Calculated properties

gaseous MoCl4(NH2)⁺, singlet, cation of: amidotetrachloromolybdenum by ωB97X-D3(BJ) => largest chlorine–molybdenum–nitrogen bond angle 121 °
gaseous MoCl3(NEt2)⁺, doublet, cation of: trichloro(diethylamido)molybdenum by ωB97X-D3(BJ) => largest chlorine–molybdenum–nitrogen bond angle 110 °